DFT results

oxidative addition reaction Co(CO)2(NO) + HCl → CoHCl(CO)2(NO) in the gas phase; ωB97X-D3(BJ) (remark: spin-contaminated; the path may end in a higher isomer of the product); Hirshfeld atomic charge q(Co) in the product 0.03 e
reaction SiHI2(g) + e⁻ → SiI2⁺(g) + H(g) + 2e⁻; B2GP-PLYP-D3(BJ)//ωB97X-D3(BJ) (remark: not checked against measurements); thermodynamic threshold (T = 0 K) 10.67 eV
SiH3* on Co/Si-terminated CoSi(100); r²SCAN+rVV10//rev-vdW-DF2 (remark: the same calculation in rev-vdW-DF2 missed its lab check; the slab's lower magnetic state isn't used); E_f (vs. SiH4(g), H2(g)) -1.45 eV
interstitial H near the interface of nitrided SiO2 on the polar faces of 4H-SiC, 1.0 Å into the 4H-SiC from interface 1, the Si face, (0001), of 4H-SiC against nitrided SiO2, bonded to 1 C + 1 Si at charge +1, bonded to 2 Si at charge -1, Fermi level at the VBM of 4H-SiC, against H2 molecules; HSE06 (remark: one site in one model; its depth differs with its charge; not checked against measurements); E_form(q = -1) 4.08 eV
CuAu-type In0.5Ga0.5As, As vacancy complexed with a Ga vacancy, ordered phase of the alloy, minimum-energy defect configuration at each q; r2SCAN (remark: not checked against measurements); (0/2−) charge transition level above the VBM 0.16 eV; pressure coefficient of the (0/-2) transition level relative to the valence band maximum -94 meV/GPa; pressure dependence of the (0/-2) level depth below EC, d(EC − ET)/dP 190 meV/GPa
clean Mo(110) surface, Mo(CO)6 adsorbed on a full inhibitor layer of pivalic acid (bound by tBuCOOH → C5H9O* + O* + ½ H2; 2.6 per nm²), less one molecule per cell,, 1.54 nm² supercell; transition-state theory on rev-vdW-DF2//r²SCAN+rVV10 (remark: not checked against measurements; with estimated vibrations); Arrhenius parameter Ea of molecular desorption at 250 °C 0.80 eV; log10 of the rate coefficient for molecular desorption in s⁻¹ at 150 °C 11.0; log10 of the rate coefficient for molecular desorption in s⁻¹ at 250 °C 12.9
clean Ru(0001) surface, band of the skeletal bend at N bonded to two C and two Ru (mixed with the rock of CH3 bonded to N; symmetric Ru-N stretch of N bonded to two C and two Ru; the highest in wavenumber of 3 such; one mode per cell) at the reacting site before the step NMe2* + H* → HNMe2 (earlier: HNMe2 dissociates at a bond to H), cell area 1.0 nm²; r²SCAN+rVV10; band composition (share of the assigned motion) 52 %
(10-14) surface of NiCl2, reaction Ni* + Cl* + CH3OH(g) → Ni(OCH3)* + HCl(g) at a top Ni atom (originally bonded to 5 Cl), 1.44 nm² surface cell; rev-vdW-DF2//r²SCAN+rVV10 (remark: not checked against measurements); reaction energy of ligand uptake 0.38 eV
gas-phase reaction Sb(OH)2 → Sb(OH) + OH; a collision-limit estimate on CCSD(T)//PBE0-D3(BJ) (remark: not checked against measurements); maximum possible log10 k∞ at 200 °C, k∞ in s⁻¹ -19.5; maximum possible log10 k∞ at 300 °C, k∞ in s⁻¹ -13.2; maximum possible log10 k∞ at 400 °C, k∞ in s⁻¹ -8.7
half-Heusler MgCuSb, r2SCAN-relaxed structure; r²SCAN+SOC + Boltzmann transport with a constant mean free path (remark: not checked against measurements); transverse orbital magnetoresistance Δρ/ρ at Bλ = 100 T nm (averaged over three axes) 1.7 %; transverse orbital magnetoresistance Δρ/ρ at Bλ = 1000 T nm (averaged over three axes) 85 %; longitudinal orbital magnetoresistance Δρ/ρ at Bℓ = 100 T nm, averaged over three axes 0.90 %; longitudinal orbital magnetoresistance Δρ/ρ at Bℓ = 1000 T nm, averaged over three axes 16 %
aqueous [Sn(OH)5(H2O)]⁻, octahedral, singlet; ωB97M-V/SMD//B3LYP-D4 with no outer waters; orbital energy of the HOMO -10.276 eV; lowest unoccupied molecular orbital (LUMO) energy (state may be diffuse) 0.428 eV; continuum solvation free energy ΔG_solv -350.1 kJ/mol; magnitude of the dipole moment with the center of mass as origin 8.03 D
a-InGaO (In:Ga = 1:2), O atom (bonded to 2 In and 2 Ga; 2.97 Å from the defect) at an O vacancy holding two H (charge +2; as one H on metal and a hydroxyl; the missing O was bonded to 4 Ga; nearest metals Ga at 1.8 Å, Ga at 2.0 Å, Ga at 2.2 Å, Ga at 2.2 Å and Ga at 3.3 Å); HSE06 on r²SCAN geometries (remark: such values missed their lab check; a learned potential made the glass); ¹⁷O quadrupolar coupling constant C_Q -1.79 MHz
cubic ZnTe, Cu at the Zn position; HSE06 (remark: this charge state isn't settled); nearest-neighbor Cu-Te distance (charge state +1) 2.55 Å; off-centre displacement of the Cu atom at charge +1 0.01 Å
Mn substituting for W at the tetragonal WSi2(110)/Ti-terminated TiN(111) coincidence interface, areal solute density 1/0.71 nm⁻², commensurate 4:9 surface cells, θ = 0.2°, ε(TiN) = 1.2%, 0.4%; r2SCAN (remark: not checked against measurements; an idealized interface, with no sites tried inside the TiN); minimum segregation energy over all sites, relative to a substitutional site in bulk WSi2 (negative if bound) -0.86 eV
AlH2(CH3)* on Al/Sc-terminated Al3Sc(111); rev-vdW-DF2 (remark: this method missed its lab check on binding energies; some starts fell apart, so it may be short-lived); harmonic Gibbs free energy of adsorption at 10 Pa and 200 °C -0.72 eV; harmonic Gibbs free energy of adsorption at 10 Pa and 300 °C -0.46 eV; harmonic Gibbs free energy of adsorption at 10 Pa and 400 °C -0.21 eV
bare Cu(111), N atom (bonded to 2 H and C, and to Cu of the surface; one of 2 alike) of intact adsorbed ethylenediamine, coverage 1.14 per nm²; r²SCAN on r²SCAN+rVV10 geometries; ground-state partial charge on N from Bader analysis -1.19 e; final-state partial charge on N from Bader analysis, including the charge of the core hole -1.29 e; Bader electrons gained by the adsorbate upon core-hole creation (overestimates the charge transfer) 0.50
bare TiN(100) surface, bis(ethylcyclopentadienyl)ruthenium adsorbed on a full inhibitor layer of methanethiol (bound by MeSH → CH3S* + ½ H2; 6.2 per nm²), less one molecule per cell,, 10 Pa gas pressure, 1.78 nm² cell; transition-state theory on rev-vdW-DF2//r²SCAN+rVV10 (remark: not checked against measurements; with estimated vibrations); log10(equilibrium coverage) of the molecularly adsorbed species at 250 °C, as a fraction of sites and with reactions neglected -9.5
trimethylaluminium on clean IrO2(110), coverage 0.83 per nm², reacted: split into AlCH3 (on Ir and O), CH3 (on O) and CH3 (on Ir), 2 Al-C bonds opened; r²SCAN+rVV10 (remark: this method missed its lab check; the thin slab distorts; counts from the monomer, though the vapour can be largely dimers; other products may be lower); reaction energy for chemisorption from the gas, with reaction at the surface (negative = exothermic) -5.66 eV
β-Si3N4 (P63/m), Sb on N's site, charge -1, spin 1/2, on the N site with 3 Si at a mean 1.74 Å, about Cs symmetry, nucleus: N with 3 Si at 1.71 to 1.73 Å, 4.51 Å from the atom with the most spin, mean of 2 alike; HSE06 (remark: this charge is never the stable one); smallest-magnitude principal value of the ¹⁴N hyperfine tensor 4.54 MHz; ¹⁴N principal hyperfine coupling constant (middle by magnitude) 4.62 MHz; A(¹⁴N) principal value (largest in magnitude) 5.54 MHz; core spin-polarisation contribution to the ¹⁴N Fermi contact term -0.14 MHz
amorphous InGaZnO4 (cooled at 270 K/ps), O atom (bonded to 1 In and 2 Ga; 2.88 Å from the defect) at an O vacancy (charge 0; the missing O was bonded to 2 In, 1 Ga and 1 Zn; nearest metals Ga at 1.5 Å, Zn at 2.2 Å, In at 2.3 Å, In at 2.8 Å and Ga at 3.3 Å); HSE06 on r²SCAN geometries (remark: such values missed their lab check; a learned potential made the glass); ¹⁷O quadrupolar coupling constant C_Q 6.15 MHz
perovskite cell of 8 CaTiO3 units with 3 of its titanium atoms replaced by tin, single SQS, zero stress, space group P1; DD-PBE0 on r²SCAN+rVV10 geometries (remark: not checked against measurements); computed bandgap energy 4.3 eV
Al (Fm-3m), cleavage along a (111) plane doped with Nb at Al sites, 1 Nb per 4 primitive in-plane unit cells (planar density 3.63 × 10¹⁴ cm⁻²), electrically neutral cell, fracture plane between layers initially 2.30 Å apart; r²SCAN+rVV10 on r²SCAN geometries (remark: the same calculation in r2SCAN missed its lab check); segregation energy per Nb atom from the bulk to the relaxed fracture surface (negative for an embrittler) 0.34 eV; relative change in relaxed W_sep vs. the pure crystal 8.9 %
SiCl4 on amorphous SiO2 carrying OSiMe3 and OH at 2.1 and 2.1 per nm², respectively, molecular adsorption, coverage 0.69 nm⁻²; r²SCAN+rVV10 (remark: one small patch, and a learned potential made the glass); E_def(surface) 0.07 eV; ΔE_def of the adsorbate 0.00 eV; adsorbate-surface interaction energy E_int at the adsorbed geometry -0.52 eV; dispersion component of the adsorption energy from the nonlocal correlation functional -0.38 eV; zero-point vibrational energy difference upon adsorption 0.01 eV; maximum harmonic frequency of the adsorbate 619 cm⁻¹
MoNiP8 (P-31c), r2SCAN-relaxed structure; HSE06 (remark: its Fermi surface is small, so slight doping could change this greatly; this method found a gap on its coarse mesh, which may be false); ballistic conductance per unit area across the (0001) plane 0.0509 ×10¹⁵ S/m²; ballistic conductance per unit area across the (10-10) plane 0.0270 ×10¹⁵ S/m²; ballistic conductance per unit area across the (11-20) plane 0.0271 ×10¹⁵ S/m²; ballistic conductance per unit area across the (10-11) plane 0.0336 ×10¹⁵ S/m²